Within PBEsol, the (11-20) surface of hexagonal lutetium scandate (space group #194) (7.0 Å thin film) is found to have a theoretical Eg^dir of 2.929 eV.
trigonal PbGeTeO6 (space group #149) was studied in PBEsol, where its theoretical Eg^dir equals 2.389 eV.
Within HSE06, the (11-20) surface of hexagonal AuAgCa2As2 (space group #187) (8.8 Å thin film) is found to have a theoretical Eg^dir of 1.102 eV.
When bulk GeO2 (rutile, P42/mnm) is measured, the band gap is 4.68 eV. Within HISS, the (100) surface of monoclinic germanium dioxide (space group #12) (13.7 Å thin film) is found to have a theoretical Eg^dir of 5.471 eV.
The (110) surface of tetragonal CdSiN2 (space group #122) (10.1 Å thin film) was studied in HSE06, where its theoretical Eg^dir equals 2.732 eV.
Within HSE12, orthorhombic sodium carbide (space group #71) is found to have a theoretical Eg^dir of 5.228 eV.
The (11-20) surface of trigonal HgCdMg2Se4 (space group #156) (10.7 Å thin film) was studied in r2SCAN, where its theoretical Eg^dir equals 1.742 eV.
Within HISS+SOC, the (100) surface of ScTaCo2Bi2 (space group Pmn21) (6.4 Å film) is found to have a theoretical Eg^dir of 0.514 eV.
Within HSE06, the (100) surface of tetragonal GaIn4As2Sb3 (space group #119) (6.7 Å thin film) is found to have a theoretical Eg^dir of 0.725 eV.
The (100) surface of CsClF2 (space group C2/m) (12.5 Å film) was studied in HISS+SOC, where its theoretical Eg^dir equals 6.705 eV.
Within HISS+SOC, monoclinic RuSbAs (space group #14) is found to have a theoretical Eg^dir of 1.355 eV.
Within SOGGA, the (11-20) surface of CaZrP2 (space group R3m) (3.8 Å film) is found to have a theoretical Eg^dir of 0.621 eV.
Within HSE06, tetragonal Zn2CdSSe2 (space group #119) is found to have a theoretical Eg^dir of 2.101 eV.
Within LDA, the (11-20) surface of trigonal BiHgRbBr6 (space group #149) (11.0 Å thin film) is found to have a theoretical Eg^dir of 2.754 eV.
Within HISS, the (100) surface of tetragonal Ni2SrP2 (space group #139) (3.9 Å thin film) is found to have a theoretical Eg^dir of 1.077 eV.
The (010) surface of orthorhombic Cu2SiS2Se (space group #44) (22.0 Å thin film) was studied in r2SCAN, where its theoretical Eg^dir equals 0.607 eV.